First-principles data

GaSe on Sb2Te3 by HSE06 with r2SCAN's spin-orbit shift → theoretical E_g(Sb2Te3) 0.718 eV, theoretical E_g(GaSe) 2.983 eV
HfS2/TiNBr vdW heterojunction by HSE06 with r2SCAN's spin-orbit shift → theoretical E_g(TiNBr) 1.597 eV, theoretical E_g(HfS2) 2.007 eV
GeS/SnSb2Te4 vdW heterojunction by HSE06 with r2SCAN's spin-orbit shift → theoretical E_g(SnSb2Te4) 0.585 eV, theoretical E_g(GeS) 2.380 eV
GaSe on WTeS by HSE06 with r2SCAN's spin-orbit shift → theoretical E_g(WTeS) 1.649 eV, theoretical E_g(GaSe) 2.983 eV
MoSeS/PtSTe vdW heterojunction by HSE06 with r2SCAN's spin-orbit shift → theoretical E_g(PtSTe) 1.230 eV, theoretical E_g(MoSeS) 1.938 eV
WSeTe/Mo0.5W0.5Te2 vdW heterojunction by HSE06 with r2SCAN's spin-orbit shift → theoretical E_g(Mo0.5W0.5Te2) 1.286 eV, theoretical E_g(WSeTe) 1.493 eV
WTeSe/PdSe2 vdW heterojunction by HSE06 with r2SCAN's spin-orbit shift → theoretical E_g(PdSe2) 2.252 eV, theoretical E_g(WTeSe) 1.493 eV
WSTe/PtSSe vdW heterojunction by HSE06 with r2SCAN's spin-orbit shift → theoretical E_g(PtSSe) 2.111 eV, theoretical E_g(WSTe) 1.649 eV
ZnPS3/SnSb2Te4 vdW heterojunction by HSE06 with r2SCAN's spin-orbit shift → theoretical E_g(SnSb2Te4) 0.585 eV, theoretical E_g(ZnPS3) 3.430 eV
HfS2/ZrNCl vdW heterojunction by HSE06 with r2SCAN's spin-orbit shift → theoretical E_g(ZrNCl) 2.881 eV, theoretical E_g(HfS2) 2.007 eV
PtSeS/MoSeTe vdW heterojunction by HSE06 with r2SCAN's spin-orbit shift → theoretical E_g(MoSeTe) 1.592 eV, theoretical E_g(PtSeS) 2.111 eV
InSe/SnS2 vdW heterojunction by HSE06 with r2SCAN's spin-orbit shift → theoretical E_g(SnS2) 2.457 eV, theoretical E_g(InSe) 2.388 eV
Cu2WS4/GaSe vdW heterojunction by HSE06 with r2SCAN's spin-orbit shift → theoretical E_g(GaSe) 2.983 eV, theoretical E_g(Cu2WS4) 2.485 eV
SnSe/SnSe2 vdW heterojunction by HSE06 with r2SCAN's spin-orbit shift (remark: unreliable, as it has next to no gap) → theoretical E_g(SnSe2) 1.452 eV, theoretical E_g(SnSe) 1.510 eV
MgAl2S4/ZrSe3 vdW heterojunction by HSE06 with r2SCAN's spin-orbit shift → theoretical E_g(ZrSe3) 1.222 eV, theoretical E_g(MgAl2S4) 3.018 eV
Mo0.25W0.75Te2/PtTeS vdW heterojunction by HSE06 with r2SCAN's spin-orbit shift (remark: unreliable, as it has next to no gap) → theoretical E_g(PtTeS) 1.230 eV, theoretical E_g(Mo0.25W0.75Te2) 1.223 eV
MoSe2/SnSb2Te4 vdW heterojunction by HSE06 with r2SCAN's spin-orbit shift → theoretical E_g(SnSb2Te4) 0.585 eV, theoretical E_g(MoSe2) 1.795 eV
GaS/Mo0.75W0.25Se2 vdW heterojunction by HSE06 with r2SCAN's spin-orbit shift → theoretical E_g(Mo0.75W0.25Se2) 1.776 eV, theoretical E_g(GaS) 3.297 eV
MgAl2Se4/SnS vdW heterojunction by HSE06 with r2SCAN's spin-orbit shift → theoretical E_g(SnS) 2.126 eV, theoretical E_g(MgAl2Se4) 2.101 eV
MoO3 on MoSe2 by HSE06 with r2SCAN's spin-orbit shift (remark: unreliable, as it has next to no gap) → theoretical E_g(MoSe2) 1.795 eV, theoretical E_g(MoO3) 3.037 eV
MoTeSe/MoTe2 vdW heterojunction by HSE06 with r2SCAN's spin-orbit shift → theoretical E_g(MoTe2) 1.367 eV, theoretical E_g(MoTeSe) 1.592 eV
PtS2/Mo0.75W0.25Se2 vdW heterojunction by HSE06 with r2SCAN's spin-orbit shift → theoretical E_g(Mo0.75W0.25Se2) 1.776 eV, theoretical E_g(PtS2) 2.621 eV
GaSe/Mo0.25W0.75Se2 vdW heterojunction by HSE06 with r2SCAN's spin-orbit shift → theoretical E_g(Mo0.25W0.75Se2) 1.741 eV, theoretical E_g(GaSe) 2.983 eV